Simulation summary

crystal & symmetry & case & functional & remark & conduction-band effective mass [m₀] \\
\hline
TiSi3C4 & P-4m2 & -1% biaxial strain in the (001) plane & GFN1-xTB (tight binding) & doubtful & 5.03 \\